First-principles data

bond-breaking step that turns adsorbed Ru(C<sub>2</sub>H<sub>5</sub>)F<sub>4</sub> into adsorbed Ru(C<sub>2</sub>H<sub>4</sub>)F<sub>4</sub> plus hydrogen adatom on Al/Ru-terminated RuAl(110)
functional: rev-vdW-DF2
remark: this method puts whole depositions too far uphill
reaction energy for separately adsorbed reactants and products: -0.32 eV

SiHI2 adsorbed on Si-terminated NbSi2(10-12) precovered with 13.7 Si per nm², 1.53 nm² cell
functional: RPBE//rev-vdW-DF2
remark: the same calculation in rev-vdW-DF2 missed its lab check on clean surfaces; an adsorbed state may be short-lived; the layer has a lower arrangement that the search missed
adsorption energy relative to that on the clean surface (positive = destabilized): 0.09 eV

H<sub>2</sub> on the Al-terminated (110) surface of Al<sub>3</sub>Ti precovered with 11.4 Cl/nm², 1.4 nm² cell
functional: r2SCAN+rVV10//rev-vdW-DF2
remark: the same calculation in rev-vdW-DF2 missed its lab check on clean surfaces; the surface itself rearranges; an adsorbed state may be short-lived; the layer has a lower arrangement that the search missed; may include a further rebuilding of the surface
adsorption energy ΔE<sub>ads</sub> (exothermic negative): -0.06 eV
adsorption energy relative to that on the clean surface (positive = destabilized): -0.01 eV

rock-salt ZnO with 4.17% Sn substitution and 4.17% compensating cation vacancies (both per cation site), stress-free, one quasi-random Zn44Sn2O48 cell
functional: r2SCAN
remark: the same calculation in HSE06 missed its lab check
calculated energy gap (counting any defect levels): 1.5 eV